Computed values

Crystal; Symmetry; Case; Theory; Result
CoMnNi2; Pmmm; -3.6% uniaxial strain along [100]; r²SCAN; "D(E) averaged from about 0.4 eV below to about 0.4 eV above EF 0.901 states/eV per atom; maximum local spin moment 3.402 Bohr magnetons"
HfTiS2Se2; -; sheet; HSE03; VBM depth below vacuum 6.03 eV